Crystal & Space group & System & Theory & Remark & Result \\
\hline
diplatinum silicide (Pt₂Si) & I4/mmm & freestanding 1.22 nm (112) film, 6 atomic layers & r2SCAN meta-GGA & - & relaxed interlayer spacing (layers 1 and 2 from the top) 1.975 Å; relaxed interlayer spacing (layers 2 and 3 from the top) 2.010 Å; relaxed interlayer spacing (layers 3 and 4 from the top) 2.022 Å \\
the reaction AlHCl* → AlH* + Cl* on Al-terminated Ni2Al3(10-11) & - & - & rev-vdW-DF2 & this method puts whole depositions too far uphill & reaction energy (each species adsorbed separately) -0.32 eV \\
reactant complex of the gas-phase ligand exchange Cu(P(CH3)3)(acac) + BH3 → CuH(P(CH3)3) + BH2OC(CH3)(CHC(CH3)(O)) & - & singlet; acac: acetylacetonate & ωB97X-D3(BJ) & - & B-O distance (bond that the reaction forms) 1.59 Å; B-O Mayer bond order (bond that the reaction forms) 0.59 \\
t-phase (P42/nmc) Hf₀.₅Zr₀.₅O₂(100) capacitor with shorted top and bottom Rh(110) electrodes & - & 8 cation planes thick, ordered alloy, clamped to the polar phase's lattice, pseudocubic indices, fourfold axis in the plane along the polar phase's long axis, fcc Rh strained to fit the film, abrupt single-domain model, at the wider of its two interfaces & r²SCAN+rVV10 & not checked against measurements; the film didn't stay uniform, so its phase and any polarization are only the starting ones; the film reconstructed here & areal density of contacts from the film's Hf to the electrode's Rh 7.6 per nm²; shortest length of contacts from the film's Hf to the electrode's Rh 2.85 Å; mean length of contacts from the film's Hf to the electrode's Rh 3.23 Å \\
HfAl₂O₅ (amorphous) & - & reaction Al-O + HCl → Al-Cl + H-O of one molecule with one Al-O bond, at one 1.8 Å bond picked for a low transition state and for a low product, with the attacked Al bonded to 4 O, and the leaving O to 3 Al at angles of 120° and 131° to the bond & PBE0-D3(BJ) on r²SCAN+rVV10 geometries & a learned potential made the glass & theoretical gap of the cell at Γ (before the molecule comes) 6.58 eV \\
bare (001) surface of monoclinic HfO₂ & - & Cl atom (bonded to Ti, and to Hf of the surface) of intact adsorbed TiCl4, coverage 0.95 per nm² & r²SCAN ΔSCF on r²SCAN+rVV10 geometries & not checked against measurements; the surface is metastable, as it has a lower form; at best metastable, as a reacted form is lower & core-level Cl 2p3/2 binding-energy shift (relative to Cl bonded to Ti in gaseous TiCl4) -1.12 eV; initial-state part of the Cl 2p3/2 shift (relative to Cl bonded to Ti in gaseous TiCl4) 0.05 eV; final-state (screening) part of the Cl 2p3/2 shift (relative to Cl bonded to Ti in gaseous TiCl4) -1.17 eV \\
Cu substituting for Si at the coincidence interface of Pnma NiSi(010) with Ta-terminated WC-type TaN(0001) & - & one solute atom per 1.42 nm², matched at 5:19 surface cells, rotated by 7.4°, TaN strained by 3.5% and -3% & r2SCAN meta-GGA & this method missed its lab check; an idealized interface, with no sites tried inside the TaN; the host has moments that may be an artifact; the conductor would break within itself first & Rice-Wang change in the work of separation per solute atom (negative if embrittling) (solute on the NiSi fracture surface) -0.35 eV; change in the work of separation per area (solute on the NiSi fracture surface) -0.04 J/m² \\
gas-to-solid reaction forming one NiAl(s) from Ni(CH₂CHCH₂)₂(g) and 3 Al(CH₃)₃(g), with 2 Al(CH₂CHCH₂)(CH₃)₂(g) and 5 CH₃(g) as by-products & - & - & RPBE//rev-vdW-DF2 & this method missed its lab check, putting depositions too far uphill & electronic reaction energy 6.58 eV; reaction free energy with each gas at 1 bar (200 °C) 4.31 eV; reaction free energy with each gas at 1 bar (300 °C) 3.91 eV; reaction free energy with each gas at 1 bar (400 °C) 3.52 eV \\